First-principles data

According to HSE, a N-on-O substitution adjacent to a N-on-O substitution in HfO<sub>2</sub> (Pca2<sub>1</sub>, no. 29) (charge -1, spin 1/2, on the O site with 3 Hf at a mean 2.10 Å and the O site with 4 Hf at a mean 2.18 Å, about C1 symmetry, nucleus: Hf with 6 O at 2.02 to 2.24 Å and 1 N at 2.17 Å, 2.17 Å from the atom with the most spin) (remark: this charge is never the stable one; the electron may be partly the host's own; the isotropic part lacks core polarization) has a smallest-magnitude principal value of the ¹⁷⁷Hf hyperfine tensor of -17.6 MHz, a ¹⁷⁷Hf HFC principal value A<sub>ii</sub> (second largest in magnitude) of -18.8 MHz and a ¹⁷⁷Hf principal hyperfine coupling constant (largest in magnitude) of -20.2 MHz.